First-principles data

crystal & space group & system & method & remark & ionisation energy [eV] \\
\hline
KNa$_{2}$VSe$_{4}$ & - & (100)-oriented film, about 11 Å thick (on the ordered crystal's own axes) & GGA-PBEsol & - & 5.56 \\
Hg$_{4}$TeSO$_{8}$ & No. 3 & 2D form, 2 layers & DFT-LDA & doubtful & 8.11 \\